- SnWMoSe6 in #8: optB88-vdW theoretical Eg 0.00 eV
- wurtzite beryllium telluride in #186: DD-r2SCANH theoretical Eg 3.23 eV [lab value: BeTe (zinc blende, F-43m): band gap = 2.8 eV (300 K, indirect, optical reflection)]
- magnesium orthotitanate (Mg2TiO4) in #12: Hartree-Fock+SOC theoretical Eg 13.54 eV
- AlSiCN in #156, +1.2% equibiaxial strain in (0001): PBEsol lowest zone-centre optic mode frequency (negative when imaginary) 244.4 cm-1, ε∞ (isotropic average) 5.874, n∞ (orientational average) 2.424, refractive index difference ne − no -0.008
- KAuSe2 in #127, -2% equibiaxial strain in (100): HISS theoretical Eg 2.12 eV
- hexagonal zinc sulfide: PBEsol highest zone-center phonon frequency of the computed cell 340.2 cm-1
- CaSn2Pb2S5 in #44: r2SCAN+rVV10 mh* (harmonic average over directions) 0.210 m_0
- Ba3SrO3 in #160: r²SCAN average electron effective mass 0.36 m_0
- Ga2AlP2As in #164: GFN1-xTB (tight binding) modulus of rigidity (Hill average) 32.39 GPa, E_VRH 85.50 GPa, stiffness matrix element C11 124.7 GPa, stiffness matrix element C12 57.28 GPa, stiffness matrix element C13 58.14 GPa, stiffness matrix element C33 115.1 GPa
- Ca2PdH4 in #139: vdW-DF-cx (remark: without LO-TO splitting) maximum zone-center phonon frequency (no LO-TO splitting) 1781 cm-1
- HfFe5 in #216, +2.4% uniaxial strain parallel to [110]: r²SCAN total magnetic moment per atom 1.96 μB per atom
- potassium hexachlorotitanate (K2TiCl6) in #164: PBEsol (remark: without LO-TO splitting) maximum zone-center phonon frequency (no LO-TO splitting) 330 cm-1
- In3P2As in #164, -1% uniaxial strain parallel to [0001]: r2SCAN+D3(BJ) density of states within about 0.2 eV of the Fermi energy 0.449 states/eV per atom
- Ga2Se3S2 in Cm: r2SCAN+D3(BJ) E_form -0.45 eV atom⁻¹
- Ba3SrTaNbSe9 in #156: HSE06 theoretical Eg 0.71 eV
- CaGaAlTe4 in P4/nbm: PBEsol (remark: doubtful) low-frequency dielectric constant 15.4
- potassium yttrium tetrafluoride (KYF4) in #123: PET-MAD-S 1.6 (machine-learned potential) stiffness matrix element C44 27.66 GPa, polycrystalline Poisson's ratio ν (Hill average) 0.277, longitudinal wave velocity of the polycrystalline aggregate 5.691 km/s, transverse acoustic velocity vT in polycrystalline form 3.162 km/s, Debye temperature from elastic constants 423.2 K
- Sc2PdAg in #123: rMS-RPBEl E_form -0.64 eV atom⁻¹
- AgNiGaAl in #99: r²SCAN basal-plane ρλ 10.20 10⁻¹⁶ Ω m², (ρλ)_c 11.22 10⁻¹⁶ Ω m²
- TaWMoP3 in #146: HSE06 density of states within about 0.2 eV of the Fermi energy 0.400 states/eV per atom
- SrZnAsI in #166: HSE06+D3 theoretical minimum direct band gap 1.276 eV
- LuZr3N4 in #221: r²SCAN mean atomic volume 12.3 Å^3/atom
- TaZr2 in #65: PBEsol mean atomic volume 20.3 Å^3/atom
- CoSiN2 in P63/mmc, on the lattice of CoCN2: r²SCAN lowest zone-centre optic mode frequency (negative when imaginary) -244.2 cm-1